Computed values

| Formula | Space group | System | Theory | Remark | Result |
|---|---|---|---|---|---|
| GeBi$_{2}$Te$_{4}$ | - | isolated sheet | DFT (LDA) | doubtful | conduction band minimum below the vacuum level 5.04 eV |
| Li4SSe | R-3m | (11-20) surface, 4.2 Å film | DFT-HSE06 | - | computed E$_{g}$^dir 4.189 eV |
| Ti3Nb3Al2C4 | P-3m1 | Hf substituting for Ti (6-fold site), 16.7% Hf | WC | - | electronic density of states near the Fermi level (within about 0.4 eV) 0.318 states/eV per atom |
| ordered InP$_{0.6}$As$_{0.4}$ | R3m | (11$\bar{2}$0) facet, 6.3 Å film | DFT-PBEsol | - | ionization energy 5.09 eV |
| Hf$_{2}$VSe$_{6}$ | C2/m | isolated sheet, 1 layer | DFT (LDA) | - | electronic density of states near the Fermi level (within about 0.2 eV) 0.532 states/eV per atom; spin polarization near E$_{F}$ 76.06 %; largest local spin magnetic moment μ$_{spin}$ 1.070 μ_B |
| hexagonal NiSb | - | (10$\bar{1}$0) facet, 13.6 Å film | DFT-r2SCAN | - | work function Φ 4.68 eV |
| YSc$_{2}$N$_{3}$ | I4/mmm | (110) facet, 9.3 Å film | DFT-PBE | doubtful: it includes the strain energy of another functional's geometry | γ$_{surf}$ 0.91 J/m^2 |
| TaNbWSe$_{4}$S$_{2}$ | Cm | - | PBE+D3(BJ) | doubtful | electronic density of states near the Fermi level (within about 0.2 eV) 0.223 states/eV per atom |